Computed values

When BrCsIRb in Imm2 is calculated with r2SCAN meta-GGA, the volume per atom is 49.7 Å^3/atom. We ran DFT (PBEsol) on NbCo2Zn in Fm-3m (-1.2% biaxial strain in the (001) plane) and found that its volume per atom is 12.4 Å^3/atom. When Ti4CdC2P in P-6m2 is calculated with PET-OMat-S (machine-learned potential), the B_0 is 132 GPa. When CNRuTi in R-3m is calculated with DFT (PBEsol), the D(E) averaged from about 0.2 eV below to about 0.2 eV above E_F is 0.813 states/eV per atom. We ran SG4 on LiNi2P2 in I4/mmm (+3% equibiaxial strain in (001)) and found that its lowest ω_opt(Γ) (< 0 if imaginary) is 139.7 cm^-1. When Al2O6Sr3 in I4/mmm (-0.8% equibiaxial strain in (001)) is calculated with DFT (PBEsol) (remark: without LO-TO splitting), the highest optical phonon frequency at Γ is 713 cm^-1. We ran PET-OMat-S (machine-learned potential) on Ni5Sc in F-43m and found that its formation energy from the elements is -0.26 eV/atom. We ran DFT (PBEsol) on Au3Ag in Pmm2 (at 3 GPa) and found that its D(E) averaged from about 0.2 eV below to about 0.2 eV above E_F is 0.332 states/eV per atom and its mean Fermi velocity ⟨v_F⟩ is 9.988 10⁵ m/s. We ran mBEEF on Ba2CdF6 in P-3m1 and found that its electron effective mass m* is 0.63 m_e. When BaCuAuF6 in C2 is calculated with DFT (PBEsol), the volume per atom is 15.7 Å^3/atom. When CaInZn3 in I4mm is calculated with DFT (PBEsol), the B_0 is 57 GPa. When AsBiCa2K2 in P4mm (+0.75% equibiaxial strain in (001)) is calculated with DFT (PBEsol), the strain energy E_s is 0.393 meV/atom and the mean biaxial stress (tension positive) is 0.233 GPa. We ran GFN1-xTB (tight binding) on Ge7Si3 in Imm2 (remark: without LO-TO splitting) and found that its highest optical phonon frequency at Γ is 325 cm^-1. We ran r2SCAN meta-GGA on Mo2Si4TaTi in Pm and found that its volume per atom is 14.5 Å^3/atom. When Ba2Br2HgO2 in C2/m (ε_[001] = +1.2%, uniaxial) is calculated with DSH, the computed smallest direct gap is 6.448 eV. We ran r2SCAN meta-GGA on GaH4InNa2 in Amm2 (ε = +2.4% along [001], all other strain components zero) and found that its mean nearest-neighbour distance is 1.905 Å, its smallest first-neighbour distance of sodium is 2.433 Å and its largest Na–ligand distance in the first coordination shell is 2.613 Å.